Simulation summary

Hg2CdSnSe4 in I-42m, #121 was studied in DFT-r2SCAN, where its mixing enthalpy with respect to I-42m SnHg3Se4 and I-42m SnCd3Se4 equals 3.227 meV/atom.